r2SCAN+rVV10 gives hexagonal Mo3Ba2As3 (space group P-6m2, no. 187) a highest plasma frequency of 2.74 eV and a ratio of the highest to the middle plasma frequency of 2.9.

r2SCAN+rVV10 gives monoclinic Nd4As5Te3 (space group Pm, no. 6) a highest plasma frequency of 2.47 eV and a ratio of the highest to the middle plasma frequency of 1.5.

r2SCAN+rVV10 gives monoclinic Ac3La3B2N7 (space group Cm, no. 8) a highest plasma frequency of 2.37 eV and a ratio of the highest to the middle plasma frequency of 1.6.

r2SCAN+rVV10 predicts that monoclinic Ni3Ca4C5 (space group C2/m, no. 12) has a highest plasma frequency of 2.18 eV and a ratio of the highest to the middle plasma frequency of 1.4.